Relaxed structures from a DFT study of these cases:
- an O vacancy with added 2 H near the interface of amorphous Al2O3 on monolayer MoS2
- an O vacancy near the interface of amorphous Al2O3 on monolayer MoS2

They can include metastable forms and reference structures, such as a clean host or a free molecule. Learned potentials proposed many of the starting structures, and made any amorphous part.

A periodic cell (Al60H10Mo16O93S32, charge +2), relaxed in r2SCAN+rVV10:
211
Lattice="12.6898 0 0 0 10.9897 0 0 0 19.6064" pbc="T T T"
S 4.42 1.123 1.518
S 7.596 1.128 1.518
S 10.772 1.133 1.533
S 2.849 3.893 1.515
S 6.012 3.881 1.504
S 9.187 3.879 1.513
S 12.355 3.893 1.524
S 1.251 6.649 1.533
S 4.423 6.632 1.511
S 7.597 6.624 1.513
S 10.766 6.636 1.525
S 2.834 9.373 1.54
S 6.005 9.37 1.521
S 9.184 9.377 1.517
S 1.258 1.113 1.576
S 12.35 9.362 1.572
Mo 2.851 0.211 3.101
Mo 6.008 0.213 3.078
Mo 9.18 0.215 3.081
Mo 12.344 0.217 3.106
Mo 1.266 2.981 3.077
Mo 4.432 2.964 3.068
Mo 7.597 2.97 3.068
Mo 10.77 2.971 3.084
Mo 2.843 5.723 3.075
Mo 6.005 5.707 3.069
Mo 9.185 5.706 3.074
Mo 12.358 5.726 3.083
Mo 1.253 8.461 3.11
Mo 4.429 8.452 3.087
Mo 7.597 8.463 3.068
Mo 10.752 8.458 3.096
S 4.435 1.138 4.638
S 7.592 1.139 4.63
S 10.755 1.147 4.648
S 1.246 1.152 4.632
S 2.856 3.897 4.618
S 6.01 3.878 4.628
S 9.178 3.881 4.635
S 12.372 3.892 4.621
S 4.431 6.621 4.639
S 7.593 6.627 4.618
S 10.757 6.623 4.643
S 6.017 9.372 4.638
S 9.164 9.376 4.641
S 1.254 6.628 4.656
S 2.85 9.366 4.658
S 12.338 9.375 4.66
H 1.954 10.91 6.538
H 8.273 7 6.797
H 8.562 1.43 6.878
H 3.068 2.452 7.304
O 2.085 2.788 7.341
O 11.154 3.572 7.264
O 2.085 0.087 7.481
O 9.084 1.55 7.68
O 10.447 9.234 7.685
O 12.125 0.778 7.789
O 4.523 2.24 7.752
H 11.485 6.781 7.81
O 8.434 7.019 7.76
Al 10.803 2.024 7.908
O 0.615 8.989 7.884
O 6.562 4.729 8.038
O 3.811 5.016 7.994
O 0.894 5.46 8.003
Al 1.09 1.504 8.186
Al 0.823 7.264 8.194
Al 11.879 10.008 8.206
Al 2.226 4.282 8.302
O 2.63 7.713 8.281
Al 10.072 7.686 8.272
Al 5.17 3.771 8.374
Al 12.101 4.46 8.364
O 4.363 10.043 8.423
Al 2.42 9.56 8.459
Al 4.978 0.788 8.636
O 5.538 7.327 8.606
Al 7.032 6.236 8.653
Al 3.915 6.602 8.747
O 6.636 1.197 9.067
O 0.271 3.007 9.137
Al 8.368 1.518 9.367
Al 5.387 8.92 9.386
O 1.993 1.313 9.69
O 10.425 2.058 9.682
O 11.363 4.817 9.915
O 2.495 4.039 10.024
O 0.237 7.336 9.977
O 10.044 7.326 9.974
O 11.873 10.058 10.012
O 9.099 0.096 10.167
O 5.088 3.597 10.172
O 1.976 9.858 10.208
O 6.716 9.478 10.315
O 4.598 0.814 10.413
O 7.486 6.353 10.362
O 3.547 6.349 10.486
H 0.848 6.801 10.524
Al 1.481 2.748 10.583
O 7.772 2.658 10.624
Al 11.495 3.114 10.733
Al 10.827 0.347 10.764
Al 5.963 2.079 10.846
Al 11.303 6.345 10.816
Al 2.921 0.395 10.925
O 4.456 8.748 10.882
Al 0.432 9.092 10.954
Al 3.844 4.644 11.1
Al 8.031 10.208 11.209
O 12.189 1.38 11.332
Al 8.793 7.263 11.411
Al 3.294 7.705 11.655
O 0.314 3.477 11.767
Al 6.665 5.763 11.81
Al 5.425 10.056 11.816
O 9.027 8.938 11.912
O 6.8 0.295 12.043
O 2.336 1.882 12.063
Al 8.535 3.2 12.071
O 10.281 3.53 12.059
O 12.543 5.953 12.105
O 1.608 8.091 12.065
O 10.068 6.241 12.155
O 5.117 5.164 12.294
O 11.919 8.636 12.308
O 3.711 10.582 12.387
O 10.343 10.967 12.501
O 5.607 2.434 12.617
O 2.672 4.551 12.581
O 7.462 4.432 12.685
Al 0.449 1.786 12.824
O 7.581 6.915 12.797
Al 0.786 4.645 13.046
Al 0.299 7.357 13.132
O 8.519 1.909 13.225
Al 10.568 4.908 13.175
O 5.978 9.116 13.233
Al 10.425 9.291 13.163
O 3.8 7.281 13.335
O 1.125 0.213 13.611
Al 2.947 2.873 13.598
Al 10.05 1.209 13.704
Al 6.794 1.382 13.659
Al 5.831 3.967 13.707
Al 2.878 10.973 13.835
O 11.734 1.74 14.047
Al 3.172 5.742 14.029
O 1.213 3.046 14.081
O 1.356 6.045 14.124
O 11.938 4.546 14.233
Al 7.843 5.859 14.187
Al 4.68 8.526 14.236
O 9.306 4.834 14.38
O 4.066 4.047 14.486
O 9.217 8.767 14.538
O 3.438 1.448 14.64
O 11.926 7.345 14.617
O 6.675 0.045 14.838
O 6.592 2.764 14.843
O 6.283 5.396 14.838
Al 7.245 9.281 14.822
O 11.44 9.918 14.794
O 3.41 9.656 14.904
Al 0.016 0.123 14.995
O 9.532 0.601 15.227
Al 12.34 2.996 15.361
Al 12.495 5.84 15.638
O 5.785 8.39 15.567
O 3.403 6.039 15.824
O 8.188 6.7 15.786
Al 9.809 7.345 15.837
Al 12.313 8.541 15.957
O 0.915 9.786 16.022
Al 9.636 4.514 16.12
Al 9.771 9.993 16.074
O 0.271 1.44 16.186
O 10.56 2.996 16.248
Al 4.14 4.488 16.279
O 10.745 5.875 16.345
Al 3.804 1.588 16.401
O 0.409 4.298 16.427
Al 2.615 9.692 16.49
O 7.998 9.781 16.474
Al 6.746 2.902 16.617
O 0.717 7.172 16.62
Al 6.799 0.176 16.683
Al 9.594 1.573 16.698
Al 6.806 5.654 16.665
O 3.062 3.159 16.808
O 10.689 8.553 16.762
O 5.457 1.471 16.889
O 8.062 4.285 16.856
O 7.897 1.595 17.149
O 5.626 4.236 17.077
Al 2.385 6.784 17.122
O 2.725 0.36 17.195
Al 5.306 8.241 17.257
O 3.374 8.316 17.321
O 10.308 0.17 17.495
Al 1.682 3.991 17.593
Al 1.074 0.962 17.663
O 6.046 6.805 17.741
O 5.681 9.961 17.727
H 11.12 0.017 18.029
O 2.362 5.436 18.193
H 5.151 10.426 18.383
O 1.165 2.55 18.532
O 0.042 10.874 18.5
H 0.608 2.655 19.317
H 0.185 10.335 19.281

A periodic cell (Al60H10Mo16O93S32, charge +2), relaxed in r2SCAN+rVV10:
211
Lattice="12.6898 0 0 0 10.9897 0 0 0 19.6064" pbc="T T T"
S 3.614 1.727 1.49
S 6.789 1.725 1.5
S 9.95 1.725 1.522
S 2.012 4.474 1.513
S 5.201 4.474 1.499
S 8.37 4.473 1.508
S 11.538 4.474 1.511
S 0.43 7.223 1.497
S 3.622 7.21 1.497
S 6.785 7.218 1.518
S 9.943 7.226 1.515
S 2.033 9.958 1.514
S 5.205 9.959 1.509
S 8.366 9.962 1.517
S 11.504 9.967 1.533
S 0.404 1.735 1.579
Mo 2.032 0.815 3.058
Mo 5.2 0.809 3.052
Mo 8.36 0.805 3.071
Mo 11.524 0.802 3.093
Mo 0.431 3.577 3.093
Mo 3.613 3.557 3.055
Mo 6.782 3.555 3.063
Mo 9.953 3.565 3.075
Mo 2.026 6.312 3.055
Mo 5.198 6.295 3.068
Mo 8.366 6.298 3.071
Mo 11.538 6.309 3.06
Mo 0.42 9.048 3.059
Mo 3.623 9.037 3.058
Mo 6.786 9.049 3.077
Mo 9.943 9.051 3.089
S 0.444 1.728 4.636
S 3.624 1.719 4.596
S 6.774 1.725 4.623
S 9.939 1.733 4.632
S 2.037 4.492 4.618
S 5.195 4.462 4.623
S 8.362 4.468 4.633
S 11.533 4.499 4.625
S 0.438 7.22 4.62
S 3.611 7.214 4.622
S 6.781 7.214 4.634
S 9.952 7.213 4.629
S 2.022 9.952 4.577
S 5.193 9.972 4.622
S 8.36 9.969 4.644
S 11.539 9.961 4.639
H 2.19 10.71 6.522
H 8.352 7.207 6.832
H 9.084 1.62 7.045
H 3.396 2.423 7.168
O 2.438 2.722 7.231
O 2.413 0.007 7.426
O 11.306 3.393 7.372
O 10.806 8.926 7.553
H 11.352 6.217 7.703
O 12.462 0.625 7.779
O 4.918 2.188 7.768
O 8.562 7.021 7.76
O 0.94 8.899 7.804
O 9.471 1.409 7.906
O 1.107 5.451 7.858
O 6.744 4.688 8.021
O 3.961 4.956 8.042
Al 1.436 1.428 8.081
Al 11.205 1.861 8.123
Al 12.153 9.821 8.134
Al 12.242 4.539 8.225
Al 1.212 7.212 8.208
Al 10.278 7.458 8.226
Al 2.325 4.17 8.307
O 2.943 7.67 8.303
O 6.952 0.299 8.414
Al 5.338 3.772 8.364
Al 5.272 0.635 8.492
Al 2.706 9.507 8.487
O 4.552 9.933 8.504
Al 7.229 6.177 8.658
O 5.778 7.281 8.673
Al 4.162 6.536 8.801
O 0.693 3.05 8.923
Al 8.312 0.934 9.204
Al 5.7 8.901 9.446
O 2.291 1.25 9.63
O 11.176 1.755 9.941
O 11.63 4.779 9.882
O 0.471 7.141 9.871
O 10.269 7.178 9.946
O 12.036 9.807 9.895
O 2.687 4.009 10.054
O 5.285 3.68 10.203
O 2.296 9.825 10.231
O 9.37 10.929 10.201
O 4.94 0.886 10.282
O 7.721 6.186 10.356
H 1.115 6.67 10.436
O 7.731 2.164 10.463
Al 1.743 2.644 10.523
O 3.695 6.328 10.528
O 7.024 9.331 10.499
Al 11.62 3.248 10.723
Al 11.174 0.103 10.801
Al 11.652 6.357 10.802
Al 3.284 0.334 10.882
O 4.762 8.639 10.943
Al 5.94 2.196 10.97
Al 3.992 4.65 11.138
Al 0.666 9.471 11.171
Al 9.062 7.053 11.384
Al 8.391 10.065 11.381
O 0.206 0.252 11.627
O 0.411 3.031 11.705
Al 3.465 7.725 11.659
Al 6.873 5.553 11.786
Al 8.624 2.857 11.872
O 10.332 3.408 11.935
O 2.622 1.737 12.04
O 0.269 5.794 12.004
O 9.291 8.693 11.985
Al 5.805 9.763 11.978
O 10.413 6.107 12.144
O 1.812 8.189 12.133
O 7.119 0.004 12.305
O 12.094 8.456 12.258
O 7.556 4.082 12.443
O 5.286 5.089 12.372
O 4.12 10.537 12.37
O 10.457 10.779 12.49
O 2.857 4.37 12.569
O 5.687 2.269 12.716
Al 0.811 1.427 12.829
O 7.863 6.645 12.77
Al 0.985 4.422 13.005
Al 0.552 7.238 13.053
O 8.735 1.76 13.211
Al 10.62 4.71 13.151
Al 10.661 9.081 13.195
O 3.945 7.166 13.301
O 6.237 8.806 13.41
Al 3.218 2.718 13.617
Al 10.258 1.027 13.703
Al 7.008 1.2 13.742
O 1.547 0.044 13.826
Al 6.023 3.84 13.767
Al 3.29 10.805 13.861
O 11.974 1.524 13.964
O 1.432 2.845 14.027
Al 3.408 5.582 13.987
O 12.086 4.343 14.095
O 1.568 5.785 14.163
Al 8.044 5.863 14.298
O 9.389 4.699 14.366
Al 4.893 8.199 14.377
O 4.24 3.954 14.543
O 3.794 1.306 14.642
O 12.247 7.215 14.576
O 9.477 8.567 14.61
O 6.523 5.271 14.841
O 11.7 9.754 14.796
O 6.816 2.62 14.869
Al 7.406 9.146 14.936
O 3.689 9.46 14.944
Al 0.301 10.91 15.05
O 6.832 10.884 14.964
O 9.738 0.423 15.223
Al 12.535 2.804 15.268
Al 0.069 5.677 15.527
O 3.774 6.099 15.706
O 6.006 8.223 15.72
O 8.378 6.592 15.908
Al 10.011 7.212 15.917
Al 12.567 8.35 15.963
Al 9.812 4.361 16.09
O 1.138 9.61 16.146
Al 10.026 9.833 16.09
O 0.455 1.289 16.186
O 10.742 2.842 16.154
O 10.961 5.716 16.24
Al 4.078 1.442 16.405
O 0.584 4.119 16.35
Al 4.211 4.459 16.445
Al 2.869 9.558 16.514
O 8.252 9.64 16.532
O 0.961 6.966 16.627
Al 9.816 1.418 16.682
Al 6.94 2.76 16.651
O 3.243 2.945 16.739
Al 6.975 5.493 16.728
Al 7.034 0.032 16.793
O 10.96 8.395 16.795
O 8.256 4.147 16.885
O 5.703 1.335 16.987
Al 2.667 6.684 16.998
O 5.786 4.098 17.057
O 2.969 0.221 17.177
O 8.138 1.465 17.178
Al 5.526 8.09 17.397
O 3.593 8.196 17.398
O 10.582 0.036 17.473
Al 1.866 3.769 17.483
Al 1.317 0.815 17.636
O 2.868 5.154 17.82
O 6.219 6.615 17.843
O 5.954 9.801 17.86
H 11.357 10.886 18.059
O 1.398 2.401 18.504
H 5.492 10.232 18.591
O 0.304 10.829 18.621
H 0.566 10.057 19.124
H 0.901 2.393 19.348

A periodic cell (Al60H10Mo16O93S32, charge +2), relaxed in r2SCAN+rVV10:
211
Lattice="12.6898 0 0 0 10.9897 0 0 0 19.6064" pbc="T T T"
S 3.472 1.838 1.507
S 6.64 1.836 1.511
S 9.8 1.835 1.526
S 1.867 4.584 1.522
S 5.052 4.584 1.511
S 8.219 4.583 1.513
S 11.391 4.585 1.516
S 0.286 7.333 1.504
S 3.474 7.32 1.513
S 6.633 7.331 1.527
S 9.796 7.337 1.518
S 1.897 10.067 1.536
S 5.06 10.07 1.522
S 8.217 10.074 1.524
S 11.361 10.078 1.534
S 0.261 1.846 1.579
Mo 1.885 0.927 3.07
Mo 5.055 0.92 3.067
Mo 8.213 0.917 3.079
Mo 11.378 0.913 3.094
Mo 0.284 3.686 3.097
Mo 3.466 3.668 3.069
Mo 6.635 3.665 3.073
Mo 9.805 3.676 3.078
Mo 1.877 6.421 3.067
Mo 5.051 6.406 3.081
Mo 8.218 6.409 3.074
Mo 11.391 6.419 3.064
Mo 3.48 9.146 3.075
Mo 0.273 9.158 3.068
Mo 6.64 9.16 3.088
Mo 9.797 9.163 3.091
S 0.293 1.84 4.641
S 3.475 1.832 4.612
S 6.63 1.836 4.635
S 9.794 1.845 4.634
S 1.885 4.598 4.632
S 5.049 4.572 4.636
S 8.217 4.58 4.637
S 11.385 4.608 4.63
S 0.286 7.33 4.627
S 3.463 7.321 4.637
S 6.637 7.324 4.643
S 9.805 7.324 4.631
S 1.871 10.064 4.588
S 5.051 10.082 4.638
S 11.392 10.075 4.641
S 8.217 10.081 4.651
H 2.144 10.759 6.546
H 8.272 7.212 6.84
H 9.155 1.637 7.041
H 3.269 2.492 7.224
O 2.311 2.778 7.319
O 2.428 0.045 7.436
O 11.328 3.482 7.465
O 10.801 8.952 7.509
H 11.18 6.27 7.64
O 12.47 0.652 7.78
O 4.84 2.178 7.788
O 8.49 7.049 7.772
O 0.966 8.939 7.793
O 9.53 1.441 7.911
O 6.666 4.678 8.045
O 1.007 5.532 7.997
O 3.87 4.939 8.111
Al 12.157 9.843 8.1
Al 1.427 1.415 8.174
Al 11.26 1.922 8.179
Al 12.011 4.859 8.19
Al 10.173 7.566 8.245
O 6.973 0.366 8.384
Al 5.26 3.754 8.389
Al 2.192 4.208 8.418
Al 1.193 7.295 8.429
O 2.944 7.682 8.372
Al 5.281 0.639 8.498
Al 2.728 9.521 8.461
O 4.575 9.931 8.49
Al 7.186 6.155 8.682
O 5.746 7.255 8.696
Al 4.129 6.517 8.849
O 0.62 2.931 9.146
Al 8.349 0.951 9.19
Al 5.686 8.88 9.447
O 2.391 1.228 9.658
O 11.692 4.938 9.931
O 10.193 7.239 9.945
O 11.992 9.836 9.851
O 11.141 1.775 9.981
O 0.401 7.426 9.979
O 2.625 4.017 10.144
O 5.253 3.626 10.232
O 2.318 9.78 10.215
O 9.379 10.919 10.197
O 4.99 0.825 10.312
O 7.715 6.151 10.372
O 7.756 2.161 10.459
O 7.029 9.317 10.473
Al 1.78 2.57 10.597
Al 11.773 3.296 10.618
O 3.705 6.295 10.588
Al 11.209 0.121 10.805
Al 11.681 6.612 10.796
Al 3.315 0.267 10.9
Al 5.973 2.156 10.986
O 4.774 8.618 10.954
Al 0.655 9.27 11.005
Al 4.004 4.61 11.174
H 1.128 5.875 11.216
Al 9.063 7.023 11.408
Al 8.403 10.042 11.353
O 0.241 0.199 11.601
Al 3.483 7.712 11.688
Al 8.704 2.844 11.835
O 0.452 3.018 11.783
Al 6.893 5.5 11.804
O 10.398 3.438 11.854
O 0.489 5.773 11.948
O 9.273 8.67 12.005
Al 5.83 9.743 11.975
O 2.652 1.678 12.085
O 10.511 6.14 12.154
O 1.858 8.208 12.214
O 12.073 8.307 12.216
O 7.15 10.968 12.3
O 7.592 4.031 12.44
O 5.311 5.041 12.408
O 4.145 10.488 12.394
O 10.509 10.725 12.491
O 2.902 4.306 12.626
O 5.713 2.226 12.736
Al 0.824 1.342 12.834
O 7.9 6.586 12.785
Al 1.062 4.303 13.095
Al 10.651 4.684 13.103
Al 0.646 7.258 13.118
O 8.8 1.737 13.176
Al 10.674 9.027 13.182
O 3.982 7.126 13.324
O 6.274 8.773 13.402
Al 10.299 0.98 13.692
Al 7.068 1.164 13.734
Al 3.271 2.645 13.656
Al 6.066 3.783 13.783
Al 3.305 10.748 13.878
O 1.567 10.982 13.853
O 12.007 1.484 13.977
Al 3.478 5.53 14.012
O 1.48 2.777 14.093
O 12.137 4.353 14.053
O 1.616 5.745 14.179
O 9.442 4.659 14.347
Al 8.084 5.805 14.311
Al 4.933 8.175 14.378
O 4.292 3.887 14.58
O 12.316 7.186 14.589
O 9.516 8.505 14.612
O 3.828 1.236 14.675
O 11.731 9.701 14.798
O 6.883 2.571 14.874
O 6.564 5.215 14.855
Al 7.444 9.107 14.925
O 3.721 9.413 14.967
O 6.883 10.845 14.959
Al 0.33 10.852 15.075
O 9.763 0.379 15.209
Al 12.571 2.739 15.289
Al 0.107 5.635 15.537
O 3.815 6.033 15.734
O 6.049 8.179 15.717
O 8.418 6.528 15.921
Al 10.038 7.169 15.929
Al 12.605 8.298 16
O 10.784 2.799 16.143
Al 9.854 4.319 16.074
Al 10.066 9.789 16.079
O 0.478 1.231 16.212
O 11.002 5.676 16.229
O 1.172 9.556 16.164
Al 4.111 1.381 16.433
O 0.611 4.07 16.353
Al 4.252 4.395 16.474
Al 2.902 9.506 16.538
O 8.293 9.588 16.525
Al 9.851 1.373 16.669
Al 6.985 2.704 16.657
Al 7.016 5.434 16.738
O 0.998 6.911 16.653
O 3.277 2.885 16.77
O 10.991 8.348 16.805
Al 7.076 10.969 16.791
O 8.304 4.091 16.88
O 5.744 1.279 16.991
Al 2.708 6.627 17.02
O 5.833 4.038 17.076
O 2.996 0.167 17.212
O 8.179 1.411 17.184
Al 5.57 8.038 17.396
O 3.635 8.141 17.411
Al 1.894 3.717 17.495
O 10.621 10.982 17.453
Al 1.342 0.766 17.663
O 2.898 5.097 17.843
O 6.259 6.562 17.843
O 5.998 9.747 17.866
H 11.39 10.838 18.048
O 1.415 2.358 18.523
H 5.537 10.178 18.598
O 0.298 10.775 18.609
H 0.56 10.081 19.215
H 0.87 2.367 19.339

A periodic cell (Al60H10Mo16O93S32), relaxed in r2SCAN+rVV10:
211
Lattice="12.6898 0 0 0 10.9897 0 0 0 19.6064" pbc="T T T"
S 3.506 1.737 1.525
S 6.666 1.737 1.518
S 9.837 1.737 1.522
S 1.9 4.477 1.548
S 5.08 4.48 1.524
S 8.248 4.485 1.519
S 11.43 4.481 1.516
S 0.328 7.229 1.503
S 3.505 7.22 1.52
S 6.666 7.227 1.526
S 9.825 7.234 1.511
S 1.935 9.967 1.541
S 5.09 9.97 1.526
S 8.249 9.971 1.518
S 11.4 9.976 1.529
S 0.3 1.75 1.588
Mo 1.918 0.825 3.082
Mo 5.087 0.817 3.08
Mo 8.249 0.816 3.071
Mo 11.413 0.811 3.093
Mo 0.316 3.584 3.114
Mo 3.499 3.565 3.09
Mo 6.668 3.566 3.083
Mo 9.837 3.577 3.076
Mo 1.911 6.317 3.077
Mo 5.086 6.307 3.085
Mo 8.252 6.313 3.082
Mo 11.422 6.323 3.056
Mo 3.514 9.044 3.084
Mo 0.308 9.056 3.066
Mo 6.674 9.055 3.087
Mo 9.835 9.058 3.083
S 3.506 1.727 4.632
S 6.671 1.732 4.64
S 9.828 1.744 4.628
S 5.087 4.476 4.648
S 8.253 4.485 4.644
S 11.409 4.52 4.625
S 0.313 7.23 4.628
S 3.499 7.219 4.646
S 6.671 7.223 4.649
S 9.841 7.226 4.633
S 1.901 9.957 4.594
S 5.089 9.976 4.645
S 8.259 9.98 4.637
S 11.423 9.969 4.641
S 0.32 1.733 4.653
S 1.915 4.498 4.652
H 2.018 10.618 6.585
H 9.082 1.909 7.058
H 3.208 2.36 7.295
O 2.234 2.654 7.349
O 11.422 3.443 7.328
H 7.373 8.959 7.428
H 7.057 9.641 7.43
O 2.334 10.908 7.457
H 11.204 6.272 7.573
O 10.739 8.935 7.594
O 8.443 6.942 7.71
O 4.707 2.033 7.778
O 12.394 0.577 7.853
O 9.48 1.579 7.871
O 0.896 8.833 7.871
O 0.992 5.424 8.026
O 6.61 4.554 8.054
O 3.819 4.784 8.117
Al 11.94 4.862 8.112
Al 1.376 1.302 8.224
Al 11.271 1.957 8.166
Al 9.975 7.523 8.188
Al 12.096 9.767 8.22
Al 5.234 3.594 8.415
O 2.904 7.582 8.412
Al 2.145 4.068 8.481
Al 1.148 7.171 8.456
Al 2.674 9.427 8.5
O 4.567 9.89 8.467
Al 7.218 6.082 8.552
O 5.681 7.13 8.614
Al 5.165 0.622 8.704
Al 4.102 6.367 8.82
O 6.84 1.054 9.109
O 0.539 2.786 9.199
Al 8.548 1.366 9.397
Al 5.608 8.719 9.375
O 2.404 1.113 9.664
O 11.593 4.849 9.847
O 10.93 1.906 9.935
O 10.176 7.236 9.903
O 0.297 7.298 9.987
O 12.061 9.861 9.999
O 9.396 0.015 10.162
O 5.239 3.353 10.214
O 2.612 3.798 10.169
O 2.208 9.663 10.249
O 7.643 6.158 10.325
O 6.931 9.348 10.302
O 4.891 0.546 10.518
O 8.039 2.54 10.642
O 3.76 6.136 10.56
Al 1.648 2.384 10.653
Al 11.8 3.283 10.669
Al 11.264 0.258 10.806
Al 11.568 6.423 10.771
Al 6.216 1.913 10.88
O 4.699 8.557 10.896
Al 0.63 8.859 10.926
Al 3.167 0.157 10.979
Al 4.015 4.424 11.136
Al 8.287 10.091 11.132
Al 8.96 7.122 11.312
O 0.21 0.872 11.386
Al 3.489 7.542 11.659
O 0.506 3.217 11.84
Al 6.87 5.59 11.786
Al 5.682 9.921 11.77
O 9.216 8.809 11.867
O 7.101 0.163 12.031
O 10.578 3.537 12.013
O 2.647 1.666 12.143
Al 8.864 3.108 12.065
O 10.279 6.228 12.11
O 1.813 7.915 12.129
O 12.616 5.691 12.239
O 5.35 4.942 12.311
O 12.102 8.396 12.308
O 3.956 10.341 12.441
O 10.674 10.813 12.496
O 5.896 2.263 12.647
O 7.736 4.295 12.695
O 2.904 4.357 12.656
O 7.77 6.779 12.752
Al 0.785 1.518 12.912
Al 10.604 9.094 13.049
Al 1.034 4.412 13.097
Al 10.972 4.932 13.096
Al 0.517 7.15 13.138
O 8.861 1.795 13.211
O 6.247 9.001 13.219
O 4.052 7.114 13.342
Al 7.12 1.232 13.641
Al 3.242 2.688 13.637
Al 10.354 1.032 13.711
Al 6.119 3.803 13.707
O 1.457 0.016 13.795
Al 3.194 10.8 13.899
Al 3.428 5.574 14.034
O 12.035 1.534 14.08
O 1.506 2.837 14.14
Al 8.137 5.718 14.117
O 1.598 5.863 14.146
Al 4.956 8.371 14.202
O 12.215 4.337 14.303
O 9.67 4.793 14.318
O 4.367 3.869 14.508
O 9.505 8.626 14.488
O 3.774 1.276 14.682
O 12.147 7.14 14.662
O 6.915 2.603 14.841
O 6.587 5.238 14.825
Al 7.527 9.124 14.78
O 6.986 10.889 14.827
O 11.748 9.734 14.893
O 3.7 9.473 14.959
Al 0.299 10.93 15.105
O 9.812 0.416 15.22
Al 12.626 2.817 15.386
O 6.07 8.225 15.535
Al 0.095 5.633 15.668
O 8.493 6.557 15.738
O 3.682 5.859 15.831
Al 10.152 7.124 15.777
Al 9.947 4.337 16.042
Al 12.581 8.36 15.993
Al 10.073 9.789 16.038
O 10.842 2.807 16.227
O 1.185 9.614 16.202
O 0.54 1.279 16.259
Al 4.457 4.321 16.278
Al 4.122 1.421 16.436
O 11.047 5.666 16.399
O 8.291 9.606 16.449
O 0.714 4.104 16.479
Al 2.916 9.512 16.537
Al 7.065 2.738 16.607
Al 7.133 5.495 16.613
O 1.007 6.988 16.628
Al 7.11 0.003 16.67
Al 9.893 1.384 16.688
O 3.39 2.995 16.839
O 8.38 4.117 16.796
O 10.944 8.34 16.776
O 5.777 1.3 16.906
O 5.948 4.071 17.071
Al 2.678 6.605 17.131
O 3.042 0.186 17.227
O 8.205 1.424 17.159
Al 5.615 8.062 17.226
O 3.678 8.129 17.35
O 10.619 10.974 17.479
Al 2.001 3.809 17.63
Al 1.389 0.778 17.694
O 6.362 6.628 17.704
O 5.994 9.772 17.724
H 11.391 10.838 18.064
O 2.667 5.271 18.217
H 5.495 10.207 18.424
O 1.544 2.353 18.569
O 0.345 10.818 18.678
H 0.583 10.005 19.125
H 0.999 2.362 19.381
